According to GGA-PBEsol, TaNbV2O6 (R3) (FM spin arrangement) has a volume per atom of 11 Å^3/atom. According to GGA-PBEsol, PdInF6 (P-1) (-1.2% axial strain in the [100] direction) (remark: doubtful: the average over energy may be far from the value at the Fermi level itself, and can even change the other way) has an average DOS within approximately ±0.2 eV of the Fermi level of 0.590 states/eV per atom. According to N12, Rb2CaMgSb2 (I4mm) (remark: doubtful: it includes the strain energy of another functional's geometry) has an energy relative to the P-4m2 ordering of 11.23 meV/atom. According to GGA-PBEsol, IrSn (Pm-3m) has an average DOS within approximately ±0.2 eV of the Fermi level of 1.077 states/eV per atom, a mean carrier speed at the Fermi energy of 3.888 10⁵ m/s and an energy difference ΔE with respect to the P63/mmc phase of 300.4 meV/atom.